pristine (100) surface of TiN, reaction MeSO3H → O3SMe* + H* (by O-H scission, with the H going to the surface's N; MeSO3H = methanesulfonic acid), 10 Pa gas pressure, 1.16 nm² cell | transition-state theory on r2SCAN+rVV10 (remark: this method missed its lab check on sticking probabilities; no saddle was found) | log10 of the site-normalised forward rate (s⁻¹) at 250 °C, reverse step neglected 4.4